Formula & Case & Method & Remark & Result \\
\hline
non-crystalline InGaZnO$_{4}$ formed by cooling at 270 kelvin per picosecond & Ga atom (neighbours O at 1.79, 1.89 and 1.91 Å; nearest metal Zn at 2.69 Å; 1.82 Å from the defect) with the most spin in its sphere at an O vacancy holding one H (charge 0; as H on metal; the missing O was bonded to 1 In, 1 Ga and 2 Zn; nearest metals Ga at 1.8 Å, Zn at 1.9 Å, Zn at 2.2 Å, In at 2.4 Å and Zn at 3.4 Å) & LAK on r2SCAN geometries & not checked against measurements; a learned potential made the glass; it may ionize in a larger cell; the isotropic part lacks core polarization; this form is never the stable one in HSE06 & isotropic average Tr(A)/3 of the ⁶⁹Ga hyperfine tensor 1345 MHz; ⁶⁹Ga principal hyperfine coupling (smallest in magnitude) 1291 MHz; intermediate-magnitude ⁶⁹Ga A-tensor principal component 1295 MHz; ⁶⁹Ga hyperfine principal value (largest in magnitude) 1449 MHz \\
amorphous Ga-Zn-O with Ga:Zn = 2:1 & Ga atom (neighbours O at 1.85, 1.86, 1.88 and 1.88 Å; nearest metal Ga at 3.13 Å; 4.32 Å from the defect) at an O vacancy holding one H (charge 0; as H on metal; the missing O was bonded to 2 Ga and 2 Zn; nearest metals Zn at 1.9 Å, Ga at 2.0 Å, Zn at 2.4 Å, Ga at 2.4 Å and Zn at 3.4 Å) & DFT (r2SCAN) & not checked against measurements; a learned potential made the glass; it may ionize in a larger cell; this method's Ga and In couplings were 30 to 70% too small in two measured radicals; the isotropic part lacks core polarization; this form is never the stable one in HSE06 & isotropic average Tr(A)/3 of the ⁶⁹Ga hyperfine tensor 156 MHz; ⁶⁹Ga principal hyperfine coupling (smallest in magnitude) 153 MHz; intermediate-magnitude ⁶⁹Ga A-tensor principal component 154 MHz; ⁶⁹Ga hyperfine principal value (largest in magnitude) 161 MHz \\
a-Ga$_{2}$O$_{3}$ & Ga atom (neighbours O at 1.78, 1.79 and 1.94 Å; nearest metal Ga at 2.70 Å; 1.83 Å from the defect) with the most spin in its sphere at an O vacancy with one H 2.1 Å away (charge 0; as H on metal; the missing O was bonded to 3 Ga; the metals nearest to the vacant site are Ga at 1.1 Å, Ga at 1.8 Å, Ga at 3.0 Å, Ga at 3.5 Å and Ga at 3.7 Å) & LAK on r2SCAN geometries & not checked against measurements; a learned potential made the glass; the isotropic part lacks core polarization; this form is never the stable one in HSE06 & isotropic average Tr(A)/3 of the ⁶⁹Ga hyperfine tensor 1002 MHz; ⁶⁹Ga principal hyperfine coupling (smallest in magnitude) 935 MHz; intermediate-magnitude ⁶⁹Ga A-tensor principal component 943 MHz; ⁶⁹Ga hyperfine principal value (largest in magnitude) 1128 MHz \\
amorphous Ga-Zn-O with Ga:Zn = 5:1 & Ga atom (neighbours O at 1.87, 1.88, 1.90, 1.95 and 2.25 Å; nearest metal Ga at 2.89 Å; 2.99 Å from the defect) at an O vacancy with one H 2.9 Å away (charge 0; as H on metal; the missing O was bonded to 3 Ga; the metals nearest to the vacant site are Ga at 1.7 Å, Ga at 1.8 Å, Ga at 2.2 Å, Ga at 3.4 Å and Ga at 3.4 Å) & DFT (r2SCAN) & not checked against measurements; a learned potential made the glass; this method's Ga and In couplings were 30 to 70% too small in two measured radicals; the isotropic part lacks core polarization; this form is never the stable one in HSE06 & isotropic average Tr(A)/3 of the ⁶⁹Ga hyperfine tensor 90.5 MHz; ⁶⁹Ga principal hyperfine coupling (smallest in magnitude) 86.6 MHz; intermediate-magnitude ⁶⁹Ga A-tensor principal component 86.9 MHz; ⁶⁹Ga hyperfine principal value (largest in magnitude) 98.1 MHz \\
amorphous In-Ga-Zn oxide (In:Ga:Zn = 1:4:1) & Ga atom (neighbours O at 1.82, 1.86 and 1.95 Å; nearest metal Zn at 2.62 Å; 3.17 Å from the defect) with the most spin in its sphere at an O vacancy holding one H (charge 0; as H on metal; the missing O was bonded to 1 In, 1 Ga and 1 Zn; nearest metals Zn at 2.3 Å, Ga at 2.4 Å, In at 2.6 Å, Ga at 2.9 Å and Zn at 3.1 Å) & DFT (r2SCAN) & not checked against measurements; a learned potential made the glass; this method's Ga and In couplings were 30 to 70% too small in two measured radicals; the isotropic part lacks core polarization; this form is never the stable one in HSE06 & isotropic average Tr(A)/3 of the ⁶⁹Ga hyperfine tensor 2318 MHz; ⁶⁹Ga principal hyperfine coupling (smallest in magnitude) 2252 MHz; intermediate-magnitude ⁶⁹Ga A-tensor principal component 2259 MHz; ⁶⁹Ga hyperfine principal value (largest in magnitude) 2443 MHz \\
amorphous In-Ga-O with In:Ga = 1:5 & Ga atom (neighbours O at 1.95, 1.96, 1.99 and 2.02 Å; nearest metal Ga at 2.99 Å; 1.83 Å from the defect) with the most spin in its sphere at an O vacancy holding one H (charge 0; as H on metal; the missing O was bonded to 3 Ga; nearest metals Ga at 1.8 Å, Ga at 2.1 Å, Ga at 2.1 Å, In at 3.2 Å and Ga at 3.4 Å) & DFT (r2SCAN) & not checked against measurements; a learned potential made the glass; it may ionize in a larger cell; this method's Ga and In couplings were 30 to 70% too small in two measured radicals; the isotropic part lacks core polarization; this form is never the stable one in HSE06 & isotropic average Tr(A)/3 of the ⁶⁹Ga hyperfine tensor 1911 MHz; ⁶⁹Ga principal hyperfine coupling (smallest in magnitude) 1864 MHz; intermediate-magnitude ⁶⁹Ga A-tensor principal component 1866 MHz; ⁶⁹Ga hyperfine principal value (largest in magnitude) 2004 MHz \\
amorphous indium gallium zinc oxide with an atomic ratio of In:Ga:Zn = 1:1:2 & Ga atom (neighbours O at 1.82, 1.85 and 1.86 Å; nearest metal Ga at 3.04 Å; 1.89 Å from the defect) with the most spin in its sphere at an O vacancy with one H 2.2 Å away (charge 0; as H on metal; the missing O was bonded to 2 Ga and 1 Zn; the metals nearest to the vacant site are Ga at 1.9 Å, Zn at 2.5 Å, Ga at 2.7 Å, Zn at 3.1 Å and Zn at 3.2 Å) & DFT (r2SCAN) & not checked against measurements; a learned potential made the glass; this method's Ga and In couplings were 30 to 70% too small in two measured radicals; the isotropic part lacks core polarization; this form is never the stable one in HSE06 & isotropic average Tr(A)/3 of the ⁶⁹Ga hyperfine tensor 2074 MHz; ⁶⁹Ga principal hyperfine coupling (smallest in magnitude) 2000 MHz; intermediate-magnitude ⁶⁹Ga A-tensor principal component 2001 MHz; ⁶⁹Ga hyperfine principal value (largest in magnitude) 2221 MHz \\
amorphous indium gallium zinc oxide with an atomic ratio of In:Ga:Zn = 4:1:1 & metal with the most spin at an O vacancy holding one H (charge 0; with one electron trapped on metals) & HSE06 on r2SCAN geometries & not checked against measurements; a learned potential made the glass; this method's Ga and In couplings were 30 to 70% too small in two measured radicals; the isotropic part lacks core polarization; such forms are almost never the stable ones; most sites may ionize in a larger cell; some sites aren't minima in HSE06; some sites ionize in HSE06; some sites have a separate and much higher structure than the next lower charge's & mean isotropic ⁶⁹Ga hyperfine coupling constant over 5 sites where that is Ga 1412 MHz; minimum isotropic hyperfine coupling constant of ⁶⁹Ga over 5 sites where that is Ga 1002 MHz; A$_{iso}$(⁶⁹Ga), maximum over 5 sites where that is Ga 2098 MHz; A$_{iso}$ of ⁶⁹Ga, 1σ scatter over 5 sites where that is Ga 508 MHz \\
amorphous indium gallium zinc oxide with an atomic ratio of In:Ga:Zn = 10:1:1 & Ga atom (neighbours O at 1.85, 1.89 and 1.92 Å; H at 1.56 Å; nearest metal In at 3.05 Å; 1.56 Å from the defect) at an O vacancy holding one H (charge 0; as H on metal; the missing O was bonded to 2 In and 1 Ga; nearest metals In at 2.1 Å, Ga at 2.2 Å, In at 2.4 Å, Zn at 3.8 Å and In at 3.9 Å) & HSE06 on r2SCAN geometries & not checked against measurements; a learned potential made the glass; it may ionize in a larger cell; this method's Ga and In couplings were 30 to 70% too small in two measured radicals; the isotropic part lacks core polarization; this form is never the stable one in HSE06 & isotropic average Tr(A)/3 of the ⁶⁹Ga hyperfine tensor 96.0 MHz; ⁶⁹Ga principal hyperfine coupling (smallest in magnitude) 90.0 MHz; intermediate-magnitude ⁶⁹Ga A-tensor principal component 91.0 MHz; ⁶⁹Ga hyperfine principal value (largest in magnitude) 109 MHz \\